compound & symmetry & case & functional & remark & distance from the Ca atom to its nearest neighbour, Si (charge -2) [Å] & displacement of the Ca atom from the lattice site (charge -2) [Å] \\
\hline
ordered Ge$_{0.25}$Si$_{0.75}$ & P$\bar{4}$m2 & calcium incorporated on the germanium sublattice (Ca$_{\mathrm{Ge}}$), ordered alloy & hybrid DFT (HSE06) & this charge state isn't settled & 2.81 & 1.00 \\